* Li10Zn4O9 (P42/nmc), +1% biaxial strain in the (001) plane: DD-RSH-CAM calculated minimum vertical band gap 6.095 eV
* AgGa4AlSe8 (P-42m): HSE06 calculated minimum vertical band gap 1.728 eV, hole effective mass m$_h$* harmonically averaged over directions 0.842 m₀
* hexagonal ZrCuLa$_3$S$_7$ (P6$_3$): HSE06 calculated minimum vertical band gap 2.943 eV, hole effective mass m$_h$* harmonically averaged over directions 1.177 m₀
* tetragonal Al$_2$Ba$_2$O$_5$ (P4/mmm), at 20 gigapascals: DD-r2SCANH calculated minimum vertical band gap 3.460 eV
* cubic sodium oxide (Fd$\bar{3}$m), under biaxial strain of +2% in the (111) plane: LDA calculated minimum vertical band gap 1.281 eV
* trigonal TiPbAs$_2$O$_8$ (P$\bar{3}$), keeping the BaTiAs$_2$O$_8$ lattice: HSE06 calculated minimum vertical band gap 4.488 eV, median of the energy distribution of optical transitions 7.903 eV
* tetragonal AlGaSc$_2$N$_4$ (I$\bar{4}$), uniaxially strained by +3% along [110], zero transverse strain: GW (G0W0@HSE06) calculated minimum vertical band gap 4.383 eV
* monoclinic C$_{10}$H$_{10}$Br$_4$N$_2$Zn (P2$_1$/c), keeping the C$_{10}$H$_{10}$Cl$_4$N$_2$Zn lattice: CAM-B3LYP calculated minimum vertical band gap 5.719 eV